DFT results

Crystal; Space group; System; Functional; Remark; Result
thermal ALD of Mo on Mo(321) from MoCl4, then HCOOH; -; doses: 10 Pa for 2 s then 100 Pa for 10 s, with 5 s purges; a mean-field microkinetic model on r2SCAN+rVV10//rev-vdW-DF2 (worse than guessing on published processes); "this model missed its lab check; every site acts as a step edge in the model; no growth of Mo; that may be false, as this functional puts deposition too far uphill; the cycles swing, perhaps falsely, and their mean is taken"; net growth per cycle (GPC) of Mo at 400 °C -0.081 atoms/nm²
gaseous GeFCl3; -; name: trichlorofluorogermane; r2SCAN-D4//ωB97X-D3(BJ); not checked against measurements; "adiabatic IP 11.40 eV; VEA 0.59 eV; EA_adiab 2.05 eV; vertical detachment energy (VDE) of the anion 3.60 eV"
amorphous ternary oxide containing indium and gallium in a mole ratio of 2 to 1; -; "In atom (with a share of the trapped electrons; neighbours O at 2.07, 2.13, 2.17 and 2.34 Å; nearest metal Ga at 2.88 Å; 1.51 Å from the defect) at an O vacancy (charge 0; the missing O was bonded to 2 In and 1 Ga; nearest metals In at 1.5 Å, In at 1.8 Å, Ga at 1.9 Å, Ga at 3.5 Å and In at 3.6 Å)"; r2SCAN; "not checked against measurements; a learned potential made the glass; with the core hole its sign may differ"; "initial-state indium 1s core-electron binding energy minus its mean value in the film without defects -0.10 eV; defect-induced initial-state shift in the In 1s binding energy of the same atom 0.48 eV"
amorphous mixed oxide of indium, gallium and zinc in the atomic proportions 3:1:1; -; "Ga atom (bonded to 4 O; to 5 O without the defect; 2.42 Å from the defect) at an O vacancy (charge 0; the missing O was bonded to 1 In and 2 Ga; nearest metals Ga at 1.6 Å, In at 1.7 Å, Ga at 2.4 Å, Zn at 2.6 Å and In at 3.4 Å)"; r2SCAN; "not checked against measurements; a learned potential made the glass; with the core hole its sign may differ"; "initial-state gallium 1s core-electron binding energy minus its mean value in the film without defects -0.04 eV; defect-induced initial-state shift in the Ga 1s binding energy of the same atom 0.15 eV"
Si vacancy near the SiO2/4H-SiC interface, with SiO2 on both polar faces; -; 4H-SiC(0001) Si face against SiO2, interface 1, 5.8 Å into the 4H-SiC, 4 C nearest neighbours; r2SCAN; "one site in one model; a metastable level in HSE06; the same calculation in HSE06 missed its lab check"; thermodynamic transition level ε(-1/-2) relative to the 4H-SiC valence band maximum 2.01 eV
Rh(CH2CHCH2)2(ads) → Rh(CH2CHCH2)(CH2CHCH)(ads) + H(ads) on the Rh(211) surface; -; -; rev-vdW-DF2; -; "C-H bond length in the transition state (breaking bond) 1.63 angstrom; ν‡ (magnitude of the imaginary frequency, fixed slab) 768 cm-1; net adsorbate charge at the transition state from Bader analysis -0.20 e; ZPE difference between transition state and initial state -0.12 eV"
fluorinated β-Ga2O3(010), θ(F) = 11.6 nm⁻²; -; reaction Ga(C2H5)* + F* + Zn(C2H5)2(g) → Ga(C2H5)2* + ZnF(C2H5)(g) at a top Ga atom (originally bonded to 3 F and 2 O), 1.37 nm² surface cell; ωB97M-V//r2SCAN+rVV10; "not checked against measurements; a state may be metastable; the surface is metastable, as it has a lower form"; energy change on ligand uptake 0.85 eV
one titanium atom replacing silicon 4.2 Å into CsCl-type RuSi from the (110) facet terminated by ruthenium and silicon; -; -; BEEF-vdW on rescaled rev-vdW-DF2 geometries; the same calculation in rev-vdW-DF2 missed its lab check on pure metals; E_sub (Ti replacing Si, solid Ti and Si as references) -0.91 eV
cubic scandium sesquioxide; -; diffusion of O-site N via O vacancies, path: the lowest for long-range travel, charge +1; r2SCAN; "a rival form or path lies close; not checked against measurements"; "pressure derivative of the migration barrier, dE_m/dP 4.0 Å^3; lowest slope of migration energy vs. tensile biaxial strain in the (001) plane among hop orientations -141 meV/%; dE_m/dε for in-plane biaxial strain, (001) plane (ε > 0 in tension, max. over orientations) 11 meV/%; lowest (signed) strain coefficient of the migration energy among orientations, under uniaxial tension along [110] -96 meV/%; (∂E_m/∂ε)_max over orientations, uniaxial stress along [110], tension positive 21 meV/%"
amorphous ternary oxide containing gallium and zinc in a mole ratio of 1 to 1; -; "Ga atom (bonded to 5 O; 3.35 Å from the defect) at an O vacancy holding one H (charge +1; as H on metal; the missing O was bonded to 2 Ga and 2 Zn; nearest metals Zn at 1.8 Å, Zn at 2.0 Å, Ga at 2.5 Å, Zn at 3.0 Å and Ga at 3.0 Å)"; LAK on r2SCAN geometries; "such values missed their lab check; a learned potential made the glass"; nuclear quadrupole coupling constant C_Q of ⁷¹Ga -25.9 MHz
hexagonal gallium mononitride; -; vacancy–H complex (v_{Ga}–H_{i}), charge -1, C1 but nearly Cs symmetry, local vibrational mode: the 4th highest of 4, mostly of atoms other than the defect's H, in a phonon gap; r2SCAN; its lab check passed, but had no case like this; "vibrational frequency in the harmonic approximation 470 cm-1; harmonic frequency with the defect's H replaced by D 459 cm-1; harmonic wavenumber after ¹⁴N → ¹⁵N isotope substitution at an N site 1.03 Å from the defect H atom 459 cm-1"
amorphous Si2N2O (1.7 NH2/nm², 3.4 OH/nm², 3.4 NH/nm²); -; reaction N-H* + Si3H8 → N-SiH(SiH3)2* + H2, 1.18 nm² supercell; rev-vdW-DF2//r2SCAN+rVV10; "not checked against measurements; its edge-sharing tetrahedra may be unusually reactive; one patch of a glass that a learned potential made; the slab has a lower form"; "ΔE_rxn (separated reactants → adsorbed products) -0.63 eV; reaction energy to the fully separated products, referenced to the separated reactants -0.60 eV; energy of desorption of the volatile product 0.03 eV"
one absorbed water molecule (undissociated or split into a hydroxyl pair) in amorphous InGaZnO4 at a reduced mass density of 5.24 g/cm³; -; at a site beside a void where it rests at charge 0 as two hydroxyls, with O bonded to Zn at 2.10 Å, Zn at 2.25 Å, In at 2.26 Å, and O bonded to Ga at 1.93 Å, Zn at 1.95 Å, Fermi level at the conduction band minimum, against water vapour; HISS; "a learned potential made the glass; not checked against measurements, and a related check on crystals missed; without dispersion; one site in one model"; E^f (q = 0) -0.99 eV
gaseous ZnMe(OiPr); -; name: isopropoxo(methyl)zinc; ωB97M-V//ωB97X-D3(BJ); not checked against measurements; "first vertical ionization energy 9.22 eV; adiabatic IP 8.80 eV"
atomic H adsorbed on Al/Ni-terminated NiAl(110) precovered with 6.4 CN per nm²; -; 0.94 nm² cell; rev-vdW-DF2; -; "Bader charge on the adsorbate (net) -0.33 e; change in work function due to adsorption -0.18 eV; highest harmonic vibrational frequency of the adsorbate 1245 cm-1"
gaseous PF5; -; name: phosphorus pentafluoride; r2SCAN-D4//ωB97X-D3(BJ); not checked against measurements; "IE_ad (cation made up of loosely associated fragments) 13.03 eV; EA_adiab 1.14 eV; vertical detachment energy (VDE) of the anion 3.15 eV"
non-crystalline TiO2 with 4.1 surface OH groups per square nanometer; -; tricarbonyl(2,3-dimethylbutadiene)ruthenium adsorbed, 1.46 nm² slab cell, gas phase at 10 Pa; transition-state theory on ωB97M-V//r2SCAN+rVV10; "not checked against measurements; its electronic state is in doubt; one patch of a glass that a learned potential made"; log10 of the equilibrium site occupancy (fraction of sites) by the intact molecule at 250 °C, neglecting reactions -4.9
bare Cu(111) surface; -; intact adsorbed BuOH, θ = 1.14 nm⁻²; r2SCAN on r2SCAN+rVV10 geometries; -; work function (WF) of the surface with the adsorbed species 3.85 eV
ScRh3B; Pm-3m; r2SCAN structure; PBEsol + Boltzmann transport with a constant relaxation time; the same calculation in r2SCAN missed its lab check on Hall coefficients for a constant mean free path; weak-field ordinary Hall coefficient at 295 K 2.56 ×10⁻¹⁰ m³/C
bulk Ge (Fd-3m) containing P_Ge defects at a site fraction of 1.85% (8.1×10²⁰ cm⁻³); -; periodic neutral impurities, r2SCAN lattice of the undoped host, spin-orbit coupling neglected, conduction band minimum taken at the L point; HSE06 on r2SCAN geometries; not checked against measurements; "Fermi-surface band velocity as a fraction of the undoped band's, corrected for folding by the dopant superlattice 0.97; unfolded spectral weight at the Fermi level 89 %; contribution of phosphorus orbitals to the band on the Fermi surface (FS) 6.9 %; Fermi-surface band character from the original atom on the dopant site, before substitution 1.9 %"
perovskite BaTiO3 with 1 Ti for Ba and 1 Ba vacancy in 8 formula units; -; lowest arrangement found, stress-free, space group Pm; r2SCAN+rVV10; not checked against measurements; "O contribution to the valence band maximum 0.99; fraction of Ti character at the bottom of the conduction band 0.89; fraction of O character at the bottom of the conduction band 0.10"
layer of atomically adsorbed oxygen on the (131) face of C54 TiSi2 terminated by Si and Ti (indexed with a < b < c); -; surface cell area 1.11 nm²; rev-vdW-DF2; the surface itself rearranges; "work function Φ at 8.1 nm⁻² 5.28 eV; layer-averaged Bader charge of the adsorbates at a surface density of 8.1 nm⁻² -1.50 e; work function Φ at 10.9 nm⁻² 5.38 eV; layer-averaged Bader charge of the adsorbates at a surface density of 10.9 nm⁻² -1.52 e"
SiH2Cl(ads) → SiHCl(ads) + H(ads) on the Ru(0001) surface; -; -; rev-vdW-DF2; -; "Si-H bond length in the transition state (breaking bond) 2.21 angstrom; ν‡ (magnitude of the imaginary frequency, fixed slab) 344 cm-1; net adsorbate charge at the transition state from Bader analysis 0.11 e; ZPE difference between transition state and initial state -0.01 eV"
Sr substituting for Hf paired with an O vacancy at the 180° domain wall on (010) in polar orthorhombic (Pca2₁) HfO2; -; same tetragonal distortion in both domains, no polar-layer offset, q = 0, complex at nonpolar parent coordinates (0, 0, 0) and (0.25, -0.25, -0.25), 3-coordinate O site, 53 Å² of DW per complex, DW motion without O leaving its cation tetrahedron; r2SCAN+rVV10; not checked against measurements; activation energy for motion of an equal area of pristine domain wall 0.264 eV